Calculations on a neutral Al-on-Cu antisite in Pt2CuAl6 [No. 71] (36-atom cell, from the pure elements) with LDA (remark: doubtful: it includes the strain energy of another functional's geometry) yield a defect formation enthalpy ΔHf of 0.63 eV.
With r²SCAN+D3(BJ), we obtain for the neutral Ge self-interstitial in Sc4GeCBi [No. 11] (28-atom cell) a density of states within about 0.4 eV of the Fermi energy of 0.450 states/eV per atom.
Calculations on Ag3Cu2 [No. 129] with AM05 (remark: doubtful: it includes the strain energy of another functional's geometry) yield a ΔEf of 0.04 eV atom⁻¹.
With MACE-MPA-0 (machine-learned potential), we obtain for the (100) surface of AlBiO4 [Cmmm] (9.7 Å film) an E_surf of 1.04 J/m2.
Calculations on neutral O at an interstitial site in MgYPd5P2 [No. 123] (36-atom cell) with HSE06 yield a density of states within about 0.4 eV of the Fermi energy of 0.203 states/eV per atom.
With rVV10, we obtain for a sheet of AgCoCl3 [Cmc21] (2 layers) (remark: not the ground state) a valence band maximum below the vacuum level of 6.35 eV.
With r²SCAN+D3(BJ)-ATM, we obtain for ScPoBr [No. 59] a computed E_gap of 0.42 eV.
Calculations on Cu4CdHgSn2Te8 [No. 38] with HSEsol (remark: doubtful: it includes the strain energy of another functional's geometry) yield a mixing energy relative to Cu2CdSnTe4 and Cu2HgSnTe4 in the I-42m structure of -0.072 meV/atom.
Calculations on H2Cu3O2F4 [No. 14] with PBEsol (remark: not the ground state) yield a computed largest energy gap near the Fermi level of 0.223 eV and a computed energy separation between the highest filled and lowest empty states of 0.223 eV.
With r2SCAN, we obtain for Cd4MnSe4Te [No. 82] a computed largest energy gap near the Fermi level of 0.918 eV and a computed energy separation between the highest filled and lowest empty states of 0.918 eV.
With r²SCAN+D3(BJ)-ATM, we obtain for a neutral B vacancy in MgB2S4 [I4/m] (56-atom cell) a computed largest energy gap near the Fermi level of 2.651 eV and a computed energy separation between the highest filled and lowest empty states of 0.000 eV.
With r2SCAN, we obtain for neutral H at an interstitial site in Ag8P [No. 139] (27-atom cell, Ag-rich) a defect formation enthalpy ΔHf of 0.75 eV.
With AM05, we obtain for Rh5Co [No. 164] a density of states within about 0.2 eV of the Fermi energy of 1.330 states/eV per atom, a spin polarization near the Fermi level of -7.30 % and a maximum local spin moment of 1.713 μ_B.
With HISS, we obtain for the (100) Hf4RuRh3 surface [No. 139] (11.3 Å film) a density of states within about 0.2 eV of the Fermi energy of 0.423 states/eV per atom.
Calculations on a substitutional Mo impurity at the Zr site in zirconium diboride (ZrB2) [No. 164] (1 in 18) with LDA yield a density of states within about 0.4 eV of the Fermi energy of 0.158 states/eV per atom.
With PBEsol, we obtain for a neutral Ga vacancy defect (5-fold site) in Y4FeGa12 [No. 229] (34-atom cell, from the pure elements) (remark: doubtful) a defect formation enthalpy ΔHf of 1.89 eV.